Computed values

With LDA, we obtain for NaAlSi in P4/nmm (pressurized to 4 GPa) a density of electronic states g(E) within roughly 0.2 eV on either side of the Fermi level of 0.161 states/eV per atom. Calculations on Ba in Im-3m (+2.4% uniaxial strain along [111]) with r2SCAN yield a density of electronic states g(E) within roughly 0.2 eV on either side of the Fermi level of 1.258 states/eV per atom, a Fermi velocity averaged over the Fermi surface of 3.795 10⁵ m/s, a Drude ħω_p (rms average over x, y and z) of 2.819 eV, a basal-plane Drude plasma energy ħω_p of 2.772 eV, a c-axis Drude plasma frequency of 2.910 eV and a ρ$_{0λ}$ averaged over transport directions of 26.42 10⁻¹⁶ Ω m². With PBE, we obtain for TaWMoRu in F-43m a density of electronic states g(E) within roughly 0.2 eV on either side of the Fermi level of 0.757 states/eV per atom and a Fermi velocity averaged over the Fermi surface of 4.012 10⁵ m/s. When Na (Im-3m) at ambient pressure is measured, the C12 is 6.2 GPa (single crystal, 298 K, adiabatic). When Na (bcc, Im-3m) at ambient pressure is measured, the shear modulus is 2.53 GPa (298 K), the Young's modulus is 6.8 GPa (298 K) and the C11 is 7 GPa (single crystal, 298 K). With LDA, we obtain for body-centered cubic sodium (pressurized to 6 GPa) a density of electronic states g(E) within roughly 0.2 eV on either side of the Fermi level of 0.358 states/eV per atom, a Fermi velocity averaged over the Fermi surface of 11.78 10⁵ m/s, a modulus of rigidity (Hill average) of 5.92 GPa, an aggregate Young's modulus Y (VRH) of 16.63 GPa, an elastic stiffness constant C$_{11}$ of 31.40 GPa and an elastic stiffness constant C$_{12}$ of 27.83 GPa. Calculations on B2 cobalt aluminide (pressurized to 5 GPa) with PW91 yield a density of electronic states g(E) within roughly 0.2 eV on either side of the Fermi level of 0.426 states/eV per atom and a Fermi velocity averaged over the Fermi surface of 3.190 10⁵ m/s. With PBE, we obtain for TaGe in P63/mmc a density of electronic states g(E) within roughly 0.2 eV on either side of the Fermi level of 0.880 states/eV per atom and a Fermi velocity averaged over the Fermi surface of 3.841 10⁵ m/s. With r2SCAN, we obtain for Ag2CuAl in P3m1 a density of electronic states g(E) within roughly 0.2 eV on either side of the Fermi level of 0.256 states/eV per atom, a Fermi velocity averaged over the Fermi surface of 9.066 10⁵ m/s, a Drude ħω_p (rms average over x, y and z) of 7.141 eV, a basal-plane Drude plasma energy ħω_p of 7.185 eV, a c-axis Drude plasma frequency of 7.051 eV and a ρ$_{0λ}$ averaged over transport directions of 10.56 10⁻¹⁶ Ω m². With r2SCAN, we obtain for V$_{3}$CdN in Pm$\bar{3}$m a density of electronic states g(E) within roughly 0.2 eV on either side of the Fermi level of 1.317 states/eV per atom, a Drude ħω_p (rms average over x, y and z) of 3.600 eV and a ρ$_{0λ}$ averaged over transport directions of 8.058 10⁻¹⁶ Ω m². With PBEsol, we obtain for B11 TiAg (remark: doubtful) a density of electronic states g(E) within roughly 0.2 eV on either side of the Fermi level of 0.495 states/eV per atom and a Fermi velocity averaged over the Fermi surface of 3.610 10⁵ m/s. With LDA, we obtain for Cu3Au-type ScPt$_{3}$ a density of electronic states g(E) within roughly 0.2 eV on either side of the Fermi level of 0.657 states/eV per atom and a Fermi velocity averaged over the Fermi surface of 4.018 10⁵ m/s. Calculations on IrO2 in P42/mnm (+2.4% biaxial strain in the (001) plane, other dimensions held) with LDA yield a density of electronic states g(E) within roughly 0.2 eV on either side of the Fermi level of 0.512 states/eV per atom, a strain energy E$_{s}$ of 23.74 meV per atom and an average in-plane normal stress (+ tensile, − compressive) of 14.42 GPa. With PBEsol, we obtain for CaPd$_{2}$Ge$_{2}$ in I4/mmm a density of electronic states g(E) within roughly 0.2 eV on either side of the Fermi level of 0.522 states/eV per atom, a modulus of rigidity (Hill average) of 29.73 GPa, an aggregate Young's modulus Y (VRH) of 81.07 GPa, an elastic stiffness constant C$_{11}$ of 141.2 GPa, an elastic stiffness constant C$_{12}$ of 55.96 GPa and an elastic stiffness constant C$_{13}$ of 89.52 GPa. With r2SCAN, we obtain for YGa$_{2}$ in P6/mmm (pressurized to 2 GPa) a density of electronic states g(E) within roughly 0.2 eV on either side of the Fermi level of 0.352 states/eV per atom, a Fermi velocity averaged over the Fermi surface of 6.904 10⁵ m/s, a Drude ħω_p (rms average over x, y and z) of 4.855 eV, a basal-plane Drude plasma energy ħω_p of 5.116 eV, a c-axis Drude plasma frequency of 4.287 eV and a ρ$_{0λ}$ averaged over transport directions of 15.26 10⁻¹⁶ Ω m². With PBEsol, we obtain for TaVMoP3 in P3m1 a density of electronic states g(E) within roughly 0.2 eV on either side of the Fermi level of 0.410 states/eV per atom, a modulus of rigidity (Hill average) of 135.4 GPa, an aggregate Young's modulus Y (VRH) of 334.9 GPa, an elastic stiffness constant C$_{11}$ of 317.0 GPa, an elastic stiffness constant C$_{12}$ of 109.1 GPa and an elastic stiffness constant C$_{13}$ of 168.0 GPa. Calculations on HfNbC$_{2}$ in R$\bar{3}$m with PBEsol yield a density of electronic states g(E) within roughly 0.2 eV on either side of the Fermi level of 0.310 states/eV per atom, a Fermi velocity averaged over the Fermi surface of 6.474 10⁵ m/s, a Drude ħω_p (rms average over x, y and z) of 5.721 eV, a basal-plane Drude plasma energy ħω_p of 5.609 eV, a c-axis Drude plasma frequency of 5.939 eV and a ρ$_{0λ}$ averaged over transport directions of 10.54 10⁻¹⁶ Ω m². Calculations on CuZn in Fd$\bar{3}$m with PBEsol yield a density of electronic states g(E) within roughly 0.2 eV on either side of the Fermi level of 0.247 states/eV per atom, a Fermi velocity averaged over the Fermi surface of 13.03 10⁵ m/s, an elastic stiffness constant C$_{11}$ of 133.4 GPa, an elastic stiffness constant C$_{12}$ of 133.8 GPa and an elastic stiffness constant C$_{44}$ of 98.02 GPa.